[HSE06 ΔSCF on r2SCAN+rVV10 geometries] trimethylsilylated α-cristobalite SiO₂(101) (2.4 OSiMe3/nm², 2.4 OH/nm²), surface C atom (bonded to 3 H, and to O of the adsorbate; 1.3 Å below the adsorbate-free surface's top heavy atom) beside reacted O2 (turned into CH3O2 (with CH3 from the slab, on Si)), coverage 0.61 per nm² (remark: its lab check passed, but had no case like this; one of several forms of this termination; other products may be lower): C 1s XPS peak position on a binding-energy scale zeroed at the adsorbate-free surface's vacuum level and calibrated with one measured line = 291.50 eV